First-principles data

HSE06 predicts that the O interstitial (O_i) in rhombohedral Bi2Se3 has a nearest-neighbour O–Se distance, charge state 0 of 2.09 Å and a nearest-neighbour O–Bi distance, charge state -2 of 2.21 Å.